1. (110)-oriented ordered Hf0.5Zr0.5N surface in P4/mmm, 6.9 Å film: DFT-PBE mean NN distance 2.221 Å, slab thickness between the outermost nuclei 4.803 Å, smallest interatomic separation 2.143 Å
2. (10-10)-oriented wurtzite aluminium phosphide surface in P63mc, 6.7 Å film: DFT-r2SCAN ionization energy 6.0 eV
3. MgO (magnesia) in Fm-3m, (001) face, 8.4 Å film: SCAN (remark: doubtful: it includes the strain energy of another functional's geometry) specific surface energy 1.2 J m-2; vs observed: surface energy 1.2 J/m² (rock-salt, (001) face)
4. Mo4S2SeTe5 in Pm, neutral missing tellurium atom (site 5 of 5), 24-atom cell, from the pure elements: PET-OMat-S (machine-learned potential) (remark: doubtful: it includes the strain energy of another functional's geometry) defect formation enthalpy ΔH_f 2.5 eV
5. PtF4 in Fdd2, (010) surface, 9.6 Å film: DFT-PBE specific surface energy 0.8 J m-2
6. As2Fe2K in I4/mmm, neutral antisite arsenic on the iron sublattice, 25-atom cell: DFT-PBEsol average DOS within approximately ±0.4 eV of the Fermi level 0.714 states/eV per atom, electron spin polarization in an energy window around E_F -17.59 %, total spin magnetic moment of the cell 2.094 μ_B, largest on-site spin moment 1.542 μ_B
7. TiHfNbC3 in P3m1: PET-OMAD-S (machine-learned potential) compression modulus 254 GPa
8. ordered Hf0.5Zr0.5O2 in I-4m2, neutral interstitial oxygen, 30-atom cell: DFT-r2SCAN largest displacement of a host atom 0.721 Å
9. S2Se2TiZr in P3m1, bromine atom occupying a sulfur lattice site (next to 3 Ti), 1 in 8: DFT-PBE (remark: doubtful: it includes the strain energy of another functional's geometry) energy of substitution -0.3 eV
10. Li2VAlO4 in Pmmn, (100) surface, 10.1 Å film: DFT-HSE06 CBM depth below vacuum 1.4 eV
11. RhCo in C2/m: DFT (LDA) magnetic moment per atom 1.0 μB per atom
12. (11-20)-oriented AuInTe2 surface in P3m1, 4.5 Å film: DFT-PBEsol mean NN distance 2.670 Å, slab thickness between the outermost nuclei 3.362 Å, smallest interatomic separation 2.599 Å
13. Al2B3GaIn2P8 in Pm: SCAN orientationally averaged effective hole mass (harmonic average) 0.296 m_e
14. (110)-oriented Al3Au3Ni2 surface in P4mm, 11.5 Å film: DFT-PBEsol average DOS within approximately ±0.2 eV of the Fermi level 0.438 states/eV per atom
15. (100)-oriented Co2InZr2 surface in P4/mbm, 7.1 Å film: PET-OMat-S (machine-learned potential) specific surface energy 1.6 J m-2
16. (001)-oriented bronze-phase titania surface, 6.3 Å film: DFT-PBEsol CBM depth below vacuum 4.6 eV; vs observed: TiO2 (rutile, P42/mnm): electron affinity 4 eV (single crystal, vacuum-reduced n-type, derived using Au work function 4.9 eV, Au Schottky barrier height)
17. ilmenite FeO3Ti, nickel atom occupying an iron lattice site, 1 in 8: HSEsol total spin magnetic moment of the cell 30 μ_B, largest on-site spin moment 3.446 μ_B
18. (110)-oriented Cl2ILi3 surface in I4/mmm, 11.0 Å film: DFT-PBEsol CBM depth below vacuum 1.5 eV
19. AuTl2 in I4/mcm: optB88-vdW average DOS within approximately ±0.2 eV of the Fermi level 0.388 states/eV per atom
20. AlGaN2 in P-4m2, (100) surface, 4.7 Å film: DFT-PBEsol specific surface energy 2.3 J m-2
21. PtS2Se2Zr in P3m1, chlorine atom occupying a sulfur lattice site (next to 3 Zr), 1 in 8: r2SCAN+D3(BJ) energy of substitution -0.1 eV
22. α-quartz SiO2 in P3221: DFT-PBEsol theoretical band gap 5.6 eV; vs observed: band gap 8.9 eV (hexagonal, direct)
23. Cl3IN4Zr4, nanosheet: HSE06@PBE (remark: doubtful) CBM depth below vacuum 4.1 eV
24. PtTe in R-3m, nanosheet, 1 layer: r2SCAN+rVV10 average DOS within approximately ±0.2 eV of the Fermi level 0.559 states/eV per atom